Computed values

HfNb3Si2C6 (P3m1) was studied in DFT (r2SCAN), where its N(E) within ~0.4 eV of EF equals 0.253 states/eV per atom. Sn7Si5 (P3m1, trigonal) was studied in PBE+D2, where its N(E) within ~0.4 eV of EF equals 0.192 states/eV per atom.